The reaction O-H* + Si2Cl6 → O-Si(SiCl3)Cl2* + HCl on methylated amorphous SiO2 (a model of SiOCH), with 2.8 Si-CH3 and 1.4 OH per nm² (1.45 nm² cell, gas at 10 Pa) was studied in transition-state theory on rev-vdW-DF2//r2SCAN+rVV10 (remark: this method missed its lab check on sticking probabilities; one patch of a glass that a learned potential made; the slab may have a lower form), where its Arrhenius activation energy of the reaction from the adsorbed state (250 °C) equals 0.77 eV, its log10 of the rate constant of the reaction from the adsorbed state in s⁻¹ (250 °C) equals 3.5, its log10 of the reverse rate constant in s⁻¹ (250 °C) equals 1.3 and its log10 of the reaction probability per collision (250 °C) equals -9.6. Within r²SCAN, tantalum substituted for molybdenum at the (112)[1-10] symmetrical tilt grain boundary in C11b-structured MoSi2 (solute coverage of one atom per 0.82 nm²) (remark: not checked against measurements) is found to have a Rice-Wang change in the work of separation per solute atom (negative if embrittling) (solute at its most stable site on either fracture surface) of 0.51 eV, a change in the work of separation per area (solute at its most stable site on either fracture surface) of 0.10 J/m² and a free-surface segregation energy from a substitutional site in bulk MoSi2 (negative if bound) (solute at its most stable site on either fracture surface) of -0.23 eV. Within r2SCAN with HSE06 band edges, the point defect Cu_i in fluorite CeO2 (remark: a lower state may be missing) is found to have a zero phonon line (electron capture at charge +2) of 2.22 eV, a relaxation energy (electron capture at charge +2) of 0.73 eV, a mean phonon energy (electron capture at charge +2) of 38 meV, a lower bound on the Huang Rhys factor (electron capture at charge +2) of 19.4, a classical barrier to nonradiative capture (electron capture at charge +2) of 0.75 eV and an emission width at 300 K (electron capture at charge +2) of 0.50 eV. An O atom (bonded to 1 In, 2 Ga and 1 Zn; 3.12 Å from the defect) at interstitial H (charge -1; as H on metal; nearest metals In at 1.9 Å, In at 2.0 Å, Zn at 2.2 Å, Ga at 3.2 Å and Zn at 3.3 Å) in amorphous InGaZnO4 of low density (5.53 g/cm³) was studied in HSE06 on r2SCAN geometries (remark: such values missed their lab check; a learned potential made the glass; usually not the lowest form at this charge), where its quadrupole coupling C_Q of ¹⁷O equals 2.46 MHz. Si on N's site in wurtzite GaN (P63mc) was studied in r2SCAN with HSE06 band edges (remark: such peaks were too low in GaN; this method missed its lab check on levels), where its emission peak if radiative (hole capture at charge -1) equals 1.36 eV. Within transition-state theory on r2SCAN+rVV10, the reaction C4H9S* → C4H8 + SH* at a full inhibitor layer of butanethiol (bound by BuSH + NH2* → C4H9S* + NH3; 3.4 per nm²) on dimerized Si(100)-(2×1) slab bearing one NH2 per dimer along one side of the row and one H per dimer along the other (simulation cell cross-section 1.18 nm²) (remark: this method missed its lab check on layers' densities and losses) is found to have a log10 of the rate constant of desorption of the gaseous product in s⁻¹ (250 °C) of 12.4. O-precovered Ru(0001) (11.8 O per nm²) with adsorbed RuF (cell cross-section 1.02 nm^2) was studied in optB88-vdW//rev-vdW-DF2 (remark: the same calculation in rev-vdW-DF2 missed its lab check on clean surfaces), where its formation energy (against Ru(s), HF(g) and H2(g)) equals 1.18 eV and its change in adsorption energy from the clean surface (positive if weaker) equals 1.06 eV. Within r²SCAN, a Zn atom (bonded to 4 O at 1.91 to 2.02 Å) in amorphous In-Ga-Zn-O (In:Ga:Zn = 4:2:3) (defect-free, melt-quenched sample 1) (remark: such values missed their lab check; a learned potential made the glass) is found to have a quadrupole coupling C_Q of ⁶⁷Zn of -22.6 MHz and a field-gradient asymmetry η of 0.24. Within r²SCAN, SiGe (F-43m) with In on 3.12% of the Si sites (7.3×10²⁰ cm⁻³) (ordered alloy, periodic array of neutral dopants, at the undoped r2SCAN lattice, no spin-orbit coupling) (remark: not checked against measurements) is found to have a Fermi level below the valence band edge of 0.272 eV and a Fermi level below the conduction band edge of 0.932 eV. The point defect Ti_Si in beta-Si3N4 (P6_3/m, No. 176) (total spin moment of 1 μB in the -1 charge state and 2 μB in the -2 charge state) was studied in HISS (remark: such values missed their lab check), where its emission width at 0 K (hole capture at charge -2) equals 0.56 eV. Within r2SCAN+rVV10 on rev-vdW-DF2 geometries, an ordered monolayer of the amine C18H39N (R-NH2 → RNH2*, R = octadecyl) on bare Cu(111) (remark: not checked against measurements; a small difference, which magnifies errors) is found to have a reaction energy per added molecule (on going from 3.64 to 4.55 per nm², negative if favourable) of -1.8 eV and a reaction energy per added molecule (on going from 4.55 to 5.21 per nm², negative if favourable) of -1.6 eV. Within RPBE ΔSCF on r2SCAN+rVV10 geometries, a surface Mo atom (bonded to H and 10 Mo; level with the adsorbate-free surface's top heavy atom; one of 3 alike) beside the adsorbed product of the step OMe* → H2C=O* + H* (earlier: OMe is adsorbed alone) on clean Mo(110) (θ = 0.89 nm⁻²) (remark: the product may have lower forms) is found to have a core-level Mo 3d5/2 binding energy (from the Fermi level, calibrated to one measured line) of 227.71 eV and a core-level Mo 3d5/2 binding-energy shift (relative to the substrate's own line) of -0.19 eV.